CsRb2Au3As2 in R-3m, neutral Cs vacancy, 32-atom cell, from the pure elements | HSE06 hybrid DFT (remark: doubtful: it includes the strain energy of another functional's geometry) | formation enthalpy: 2.1 eV
TiV3O6 in R3m | HSE06 hybrid DFT | D(E) averaged from about 0.4 eV below to about 0.4 eV above EF: 0.321 states/eV per atom